DFT results

When an O atom (neighbours Ga at 1.85 Å (which has 4 O), Zn at 1.94 Å (4 O), In at 2.15 Å (4 O); 2.47 Å from the defect) at an O vacancy (charge +2; the missing O was bonded to 1 In, 1 Ga and 1 Zn; nearest metals In at 2.3 Å, Zn at 2.4 Å, Ga at 2.8 Å, In at 3.1 Å and Ga at 3.4 Å) in underdense amorphous InGaZnO4 of density 5.24 g/cm³ is calculated with LAK on r2SCAN geometries (remark: such values missed their lab check; a learned potential made the glass), the nuclear quadrupole coupling constant C_Q of ¹⁷O is 4.51 MHz and the electric field gradient asymmetry parameter is 0.58.